[GGA-PBEsol] ZnSnPAs in #24, +1.5% axial strain along [001] at fixed cross-section: elastic strain energy = 1.506 meV/atom, stress along the uniaxial loading direction (positive for tension) = 1.496 GPa
[PW91] WMoCuAl₅ in #123, (001) biaxial strain, ε = +1.6%: elastic strain energy = 8.052 meV/atom, average in-plane stress (tensile positive) = 5.285 GPa
[GGA-PBEsol] Hf₃Nb₅N₈ in #42, +3% biaxial strain parallel to (001), zero out-of-plane strain: elastic strain energy = 42.29 meV/atom, average in-plane stress (tensile positive) = 19.91 GPa
[MACE-MPA-0 (machine-learned potential)] Hf₃P₂S₃ in #189, (0001) biaxial strain, ε = +0.5%: elastic strain energy = 0.812 meV/atom, average in-plane stress (tensile positive) = 1.358 GPa
[PET-OMat-S (machine-learned potential)] Ti₂Te₃S, 2D sheet, -3% in-plane biaxial strain: elastic strain energy = 14.90 meV/atom, mean in-plane stress (σxx + σyy)/2 (negative in compression) = -2.108 N/m
[PET-MAD-S 1.6 (machine-learned potential)] GeSi₃O₈ in #12, (100) biaxial strain, ε = +1.5%: elastic strain energy = 6.390 meV/atom, average in-plane stress (tensile positive) = 8.265 GPa
[PET-OMat-S (machine-learned potential)] Ge₃Si in #160, +2.4% [0001]/[112̄0] shear strain: elastic strain energy = 1.686 meV/atom, shear stress σs = 0.999 GPa
[GGA-PBEsol] Al₃PAsSb in #156, (0001) biaxial strain, ε = -3%: elastic strain energy = 20.53 meV/atom, average in-plane stress (tensile positive) = -4.497 GPa
[GGA-PBEsol] KTaO3 in Pm-3m, +3% uniaxial strain along [110] (remark: doubtful): elastic strain energy = 9.615 meV/atom
[r²SCAN] In₄As₃Sb in #38, (001) biaxial strain, ε = -4.5%: elastic strain energy = 31.39 meV/atom, average in-plane stress (tensile positive) = -3.872 GPa
[SevenNet-0 (machine-learned potential)] titanium orthosilicate (TiSiO₄) in #3, uniaxial [010] strain of +1.5%: elastic strain energy = 0.757 meV/atom, stress along the uniaxial loading direction (positive for tension) = 0.957 GPa
[SevenNet-l3i5 (machine-learned potential)] BaSr2Ru3O9 in Cmmm, -4.5% biaxial strain in the (100) plane: elastic strain energy = 37.13 meV/atom, average in-plane stress (tensile positive) = -9.444 GPa
[SevenNet-0 (machine-learned potential)] LiBeAs in #129, (110) biaxial strain, ε = +0.75%: elastic strain energy = 0.154 meV/atom, average in-plane stress (tensile positive) = 0.190 GPa
[rigid-ion Morse (force field)] BaSrTiSnO₆ in #47, (100) biaxial strain, ε = +1.2%: elastic strain energy = 3.162 meV/atom, average in-plane stress (tensile positive) = 3.166 GPa
[GFN1-xTB (tight binding)] GeSi₃ in #187, (112̄0) biaxial strain, ε = +1.5%: elastic strain energy = 4.998 meV/atom, average in-plane stress (tensile positive) = 2.315 GPa
[LDA] GaBS₂ in #187, +2.4% biaxial strain parallel to (0001), zero out-of-plane strain: elastic strain energy = 12.15 meV/atom, average in-plane stress (tensile positive) = 5.059 GPa
[r²SCAN] Ba₂LaCu₂TlO₇ in #25, +1% axial strain along [001] at fixed cross-section: elastic strain energy = 0.652 meV/atom, stress along the uniaxial loading direction (positive for tension) = 1.765 GPa
[EAM (force field)] TiMoAl₆ in #123, (001) biaxial strain, ε = -1.2% (remark: doubtful: it relaxed to a cell whose proportions differ from the given one's by over 8%): elastic strain energy = 1.117 meV/atom, average in-plane stress (tensile positive) = -0.904 GPa
[r2SCAN+D3(BJ)-ATM] Zn₂SeS in #156, uniaxial [112̄0] strain of -2%: elastic strain energy = 2.384 meV/atom, stress along the uniaxial loading direction (positive for tension) = -1.841 GPa
[WC] PtNiGeSi in #4, (100) biaxial strain, ε = +3% (remark: doubtful: it includes the strain energy of another functional's geometry): elastic strain energy = 6.028 meV/atom
[MACE-MPA-0+D3(BJ) (machine-learned potential)] CuAlTi₂O₆ in #146, -3% axial strain along [11̄00] at fixed cross-section: elastic strain energy = 10.08 meV/atom, stress along the uniaxial loading direction (positive for tension) = -11.06 GPa
[GGA-PBE] Al2InGaO6 in P-3m1, +1.6% biaxial strain in the (0001) plane: elastic strain energy = 5.727 meV/atom, average in-plane stress (tensile positive) = 5.505 GPa
[PBE+D3] Sn₂GeSi in #115, (001) biaxial strain, ε = +0.5%: elastic strain energy = 0.319 meV/atom, average in-plane stress (tensile positive) = 0.399 GPa
[PET-OMat-S (machine-learned potential)] Zr₃CN₂ in #164, +1.5% biaxial strain parallel to (112̄0), zero out-of-plane strain: elastic strain energy = 9.268 meV/atom, average in-plane stress (tensile positive) = 7.693 GPa